First-principles data

formula; space group; system; functional; remark; result
AlN(10-10), with one OH on each top Al and one H on each top N; -; "band of the symmetric Hf-N stretch of N bonded to two C and Hf (mixed with the rock of CH3 bonded to N; symmetric N-C stretch of CH3 bonded to N; one mode per cell) at the reacting site after the step O-H* + Hf(NMe2)4 → O-Hf(NMe2)3* + HNMe2, 0.9 nm² cell"; rev-vdW-DF2; the product may have lower forms; harmonic wavenumber 514 1/cm
Ti-Al compound TiAl3; I4/mmm; Y substituting for Al (YAl), energetically preferred site among the inequivalent ones; DFT-r2SCAN; -; "Bader charge on Y 1.08 e; μ(Y) 0 μB; trace of the relaxation volume tensor 15.6 Å^3; minimum Y-Ti distance 2.87 Å; minimum Y-Al distance 2.95 Å"
zero-bias junction of w-Al0.67Sc0.33N(0001) with Ti-terminated TiN(111) on both sides; -; 8 cation planes thick, ordered alloy with zigzag chains of the rarer cation, rock-salt TiN strained to fit the film, abrupt single-domain model, polarized from bottom to top, with one N vacancy in the outermost layer at the top interface, one per 55 Å², neutral cell; PBEsol with a finer k-mesh on r2SCAN+rVV10 geometries; "not checked against measurements; the electrode is strained by up to 5.6%"; uncorrected vacancy formation energy referenced to N2 at 0 K 2.91 eV
OH-bearing a-Al2O3 + 3.6 HF(ads)/nm² in a rearranged geometry; -; removal of one surface atom as H2O(g), surface unit cell of 1.11 nm²; r2SCAN+rVV10; "not checked against measurements; a rebuilt layer, which a real surface needn't reach; an upper bound; one patch of a glass that a learned potential made"; ΔE_removal at the most favorable site found, with any ligands drawn from the surface 1.32 eV
m-ZrO2; -; F at an interstitial site complexed with Sr substituting for Zr (F_i–Sr_Zr), charge -3, atom: O with 3 Zr at 1.99 to 2.82 Å, 1 O at 2.41 Å, 1 Sr at 2.43 Å and 1 F at 2.44 Å, 2.4 Å from the defect; PBEsol ΔSCF on r2SCAN geometries; such values missed their lab check; "O 1s XPS chemical shift vs. the equivalent site in the defect-free crystal -1.20 eV; O 1s BE shift referenced to the mean over O sites in the pristine host -1.43 eV"
gaseous Si(SiMe3)F2; -; name: difluoro(trimethylsilyl)silicon; binary-encounter-Bethe (BEB) theory on G0W0 levels//ωB97X-D3(BJ); not checked against measurements; "electron-impact ionization rate constant (Maxwellian EEDF, T_e = 2 eV) 4.3e-16 m³/s; electron-impact ionization rate constant (Maxwellian EEDF, T_e = 3 eV) 3.3e-15 m³/s; electron-impact ionization rate constant (Maxwellian EEDF, T_e = 5 eV) 2.2e-14 m³/s; electron-impact ionization rate constant (Maxwellian EEDF, T_e = 10 eV) 1.2e-13 m³/s"
a-InGaO (In:Ga = 1:1); -; "O atom (neighbours Ga at 1.85 Å (which has 4 O), Ga at 1.88 Å (5 O), In at 2.21 Å (5 O); 3.9 Å from the defect) at an O vacancy (charge +2; the missing O was bonded to 2 In and 1 Ga; nearest metals In at 2.1 Å, In at 2.7 Å, Ga at 3.0 Å, Ga at 3.0 Å and Ga at 3.2 Å)"; DFT-r2SCAN; "not checked against measurements; a learned potential made the glass; includes a lasting rearrangement of the glass; without the cell's charged background, about 0.2 eV higher per unit of positive charge; with the core hole its sign may differ"; "O 1s binding energy shift in the initial-state approximation, relative to the O mean in the pristine film -0.15 eV; change in the atom's initial-state O 1s binding energy on introducing the defect -0.53 eV"
Ge(111), with one F on each top Ge atom; -; "etch step (*Ge)2GeF2 + H2O(g) → (*Ge)GeF2(OH) + *GeH (H2O breaking the Ge-Ge back bond; once the site has reacted with 1 F2), 1.25 nm² cell"; transition-state theory on r2SCAN+rVV10; "this method missed its lab check on barriers; an adsorbed atom starts beneath the surface"; "log₁₀ of the barrier-crossing rate (s⁻¹ per free site) from the gas phase at 25 °C and 1 Torr -6.1; log₁₀ of the barrier-crossing rate (s⁻¹ per free site) from the gas phase at 250 °C and 1 Torr -2.5; log₁₀ of the barrier-crossing rate (s⁻¹ per free site) from the gas phase at 600 °C and 1 Torr -0.5; log10 of the rate constant in s⁻¹ for reaction from the adsorbed state at 25 °C -5.4; log10 of the rate constant in s⁻¹ for reaction from the adsorbed state at 250 °C 2.3; log10 of the rate constant in s⁻¹ for reaction from the adsorbed state at 600 °C 6.5"
Ta2O5 (amorphous, 4.7 surface OH per nm²); -; "C atom (in C2H6AlO; bonded to 3 H and C) of the adsorbed product of the step O-AlEt2* + H2O → O-AlEt(OH)* + C2H6 (earlier: AlEt3 monomer binds at O-H and loses Et as C2H6), adsorbed at an areal density of 0.79/nm²"; PBEsol ΔSCF on r2SCAN+rVV10 geometries; "not checked against measurements; one small patch, and a learned potential made the glass; the surface is metastable, as it has a lower form; the product may have lower forms"; C 1s chemical shift ΔE_b against C with 3 H and one C as neighbours in a free triethylaluminium (TEAl) molecule -1.25 eV
initially clean α-MoO3(010) surface after adsorption of 7.0 HBr molecules per nm²; -; surface unit cell of 1.29 nm²; r2SCAN+rVV10; "a rebuilt layer, which a real surface needn't reach; from a provisional projection; the slab may be too thin"; "bond-averaged Br-Mo ICOHP for added Br atoms with Mo coordination number 1 -4.12 eV; ICOBI_avg (Br–Mo) for added Br with 1 Br–Mo bonds 0.93"
second transition state in the aqueous cleavage of the Si-Si bond of Si(NH2)3-SiH3 (a cluster model of silicon-rich nitride) by HF2⁻; -; "3 further explicit waters, etchant at 1 mol/L, associative path; at this point: Si-F forms"; B3LYP-D4/C-PCM; -; "length of the Si–Si bond to the leaving group 2.362 Å; imag. freq. (abs. value) 123 1/cm; forming Si–F bond distance 2.342 Å; attack angle relative to the bond to the leaving group 72 °"
Mo(110) (clean); -; "band of the rock of CH3 bonded to three Mo (mixed with the symmetric Mo-C stretch of CH3 bonded to three Mo; the lower in wavenumber of 2 such; one mode per cell) at the reacting site before the step Me* → CH2* + H* (earlier: Me is adsorbed alone), 1.1 nm² supercell"; DFT-PBEsol; such values missed their lab check in r2SCAN+rVV10; harmonic wavenumber 460 1/cm
near-interface W_Ga in an a-Al2O3/a-InGa3Zn2O8 stack; -; 0.6 Å deep in the a-InGa3Zn2O8 layer measured from interface 1, bonded to 4 O; DFT-r2SCAN; "one site in one model; includes a wider rearrangement of the stack; a lower state of another sort isn't counted; not converged with the cell's size"; effective correlation energy U for defect charge q = +2 -0.50 eV
β-Si3N4(0001) with 6.0 NH2/nm² and 6.0 NH/nm²; -; "band of the bend of CH bonded to two C and Ru (mixed with the C-C stretch of CH bonded to two C and Ru; the highest in wavenumber of 7 such; 2 modes per cell) at the reacting site after the step Ru(chd)(CO)3 → Ru(chd)(CO)2* + CO (chd = 1,3-cyclohexadiene), 1.5 nm² supercell"; rev-vdW-DF2; "such values missed their lab check in r2SCAN+rVV10; the product may have lower forms"; harmonic band position averaged over modes with intensities as weights 1399 1/cm
cleavage of SiHCl3* into SiCl3* and H* on the (111) face of Ni/Si-terminated NiSi predosed with 0.6 iPr-dad per square nanometre; -; 1.54 nm² cell, iPr-dad: 1,4-diisopropyl-1,4-diazabutadiene; harmonic transition-state theory on optB88-vdW//rev-vdW-DF2; "the same calculation in rev-vdW-DF2 missed its lab check on clean surfaces' barriers; may be too fast, as any rise to the separated fragments isn't counted"; "200 °C forward rate constant, log10(k/s⁻¹) 8.7; 300 °C forward rate constant, log10(k/s⁻¹) 9.2; 400 °C forward rate constant, log10(k/s⁻¹) 9.6; log10 γ (reaction probability per gas-phase collision with the surface, no blocking by the layer, 300 °C) -1.3"
a-GaZnO (Ga:Zn = 5:1); -; "O atom (bonded to 3 Ga; 3.03 Å from the defect) at interstitial H (charge -1; as a hydroxyl; nearest metals Zn at 2.5 Å, Ga at 2.5 Å, Ga at 2.6 Å, Ga at 2.6 Å and Ga at 2.8 Å)"; HSE06 on r2SCAN geometries; "such values missed their lab check; a learned potential made the glass; metals trap two of the electrons"; oxygen-17 quadrupolar coupling C_Q 4.98 MHz